Within PBE, the (11-20) surface of Sn2SeTe (space group R-3m) (10.8 Å film) (remark: doubtful: it includes the strain energy of another functional's geometry) is found to have a γ_surf of 0.3 J m-2.

Within MACE-MPA-0 (machine-learned potential), the Pb2SnSe3(100) surface (space group I4/mmm, tetragonal) (4.3 Å film) is found to have a γ_surf of 0.1 J m-2.

the tetragonal GeO2(101) surface (9.6 Å film) was studied in LDA, where its γ_surf equals 1.9 J m-2.

The (11-20) surface of KLuF4 (space group R-3m) (5.9 Å film) was studied in PBE, where its γ_surf equals 0.3 J m-2.

The (11-20) surface of rhombohedral Al4C3 (space group R-3m) (6.7 Å film) was studied in PBE (remark: doubtful: it includes the strain energy of another functional's geometry), where its γ_surf equals 1.9 J m-2.

Within PBE, the Al4As3Sb(010) surface (space group Cm, monoclinic) (4.1 Å film) is found to have a γ_surf of 0.5 J m-2.

the TaNb2C3(10-10) surface (space group P-3m1, trigonal) (8.2 Å film) was studied in PBEsol, where its γ_surf equals 3.5 J m-2.

Within PBE, the zinc-blende CdSe(110) surface (10.8 Å film) is found to have a γ_surf of 0.3 J m-2.

the AuCu(100) surface (space group Pmmn, orthorhombic) (8.4 Å film) was studied in MACE-MPA-0 (machine-learned potential), where its γ_surf equals 1.1 J m-2.

the C49 HfSi2(110) surface (space group Cmcm, orthorhombic) (7.1 Å film) was studied in PW91 (remark: doubtful: it includes the strain energy of another functional's geometry), where its γ_surf equals 1.9 J m-2.

the Si2CGe(11-20) surface (space group R3m, rhombohedral) (6.8 Å film) was studied in r2SCAN (remark: doubtful: it includes the strain energy of another functional's geometry), where its γ_surf equals 0.6 J m-2.

Within PBE, the (100) surface of Mo2Ga5 (space group P4/mbm) (4.6 Å film) is found to have a γ_surf of 1.3 J m-2.

the cubic Ag2O(111) surface (space group Pn-3m, cubic) (11.1 Å film) was studied in MACE-MPA-0 (machine-learned potential), where its γ_surf equals 0.5 J m-2.

the B2 ScCu(110) surface (space group Pm-3m, cubic) (9.2 Å film) was studied in SevenNet-l3i5 (machine-learned potential), where its γ_surf equals 0.9 J m-2.

Within MACE-MPA-0 (machine-learned potential), the In3NPAs(11-20) surface (space group P3m1, trigonal) (8.1 Å film) is found to have a γ_surf of 0.3 J m-2.

The (010) surface of Mg3CdO4 (space group C2/m) (6.2 Å film) was studied in PBEsol (remark: doubtful: it includes the strain energy of another functional's geometry), where its γ_surf equals 2.0 J m-2.

The (110) surface of CoGe (space group Pm-3m) (6.1 Å film) was studied in AM05 (remark: doubtful: it includes the strain energy of another functional's geometry), where its γ_surf equals 0.9 J m-2.

the PtSeTe(11-20) surface (space group P3m1, trigonal) (7.8 Å film) was studied in r2SCAN (remark: doubtful: it includes the strain energy of another functional's geometry), where its γ_surf equals 0.9 J m-2.

Within PET-OMAD-S (machine-learned potential), the Ta2NbGe6(001) surface (space group C222, orthorhombic) (20.3 Å film) is found to have a γ_surf of 1.8 J m-2.

Within PBE, the BaPSe3(010) surface (space group P2_1/c, monoclinic) (12.2 Å film) is found to have a γ_surf of 0.4 J m-2.

Within r2SCAN, the zinc-blende GaBi(110) surface (6.7 Å film) (remark: doubtful: it includes the strain energy of another functional's geometry) is found to have a γ_surf of 0.4 J m-2.

Within SevenNet-0 (machine-learned potential), the (110) surface of CoNiSi2 (space group P4/mmm) (11.8 Å film) is found to have a γ_surf of 0.4 J m-2.

the t-HfO2(100) surface (3.6 Å film) was studied in optB88-vdW (remark: doubtful: it includes the strain energy of another functional's geometry), where its γ_surf equals 1.3 J m-2.

Within PET-OMat-S (machine-learned potential), the Co3B(001) surface (space group Pnma, orthorhombic) (4.3 Å film) is found to have a γ_surf of 2.6 J m-2.

Within LDA+U, the Hf2ZrTiO8(010) surface (space group Cmm2, orthorhombic) (10.2 Å film) (remark: doubtful: it includes the strain energy of another functional's geometry) is found to have a γ_surf of 1.3 J m-2.

Within PBE, the Pd5Cu2(100) surface (space group C2/m, monoclinic) (5.5 Å film) is found to have a γ_surf of 1.5 J m-2.

Within r2SCAN+rVV10, the AuAgAl(11-20) surface (space group R3m, rhombohedral) (7.4 Å film) (remark: doubtful: it includes the strain energy of another functional's geometry) is found to have a γ_surf of 1.2 J m-2.

Within LDA, the CSi4(110) surface (space group C2/m, monoclinic) (4.8 Å film) (remark: doubtful: it includes the strain energy of another functional's geometry) is found to have a γ_surf of 1.2 J m-2.

Within WC, the SrCaNi4As4(010) surface (space group C2/m, monoclinic) (6.1 Å film) (remark: doubtful: it includes the strain energy of another functional's geometry) is found to have a γ_surf of 1.3 J m-2.

Within PET-MAD-S 1.6 (machine-learned potential), the VRuO4(010) surface (space group Cmmm, orthorhombic) (6.7 Å film) is found to have a γ_surf of 0.6 J m-2.

the vacancy-ordered double perovskite Cs2TeCl6(111) surface (space group Fm-3m, cubic) (18.1 Å film) was studied in optB88-vdW (remark: doubtful: it includes the strain energy of another functional's geometry), where its γ_surf equals 0.2 J m-2.

the PtGe2(010) surface (space group Pnnm, orthorhombic) (15.5 Å film) was studied in LDA (remark: doubtful: it includes the strain energy of another functional's geometry), where its γ_surf equals 1.4 J m-2.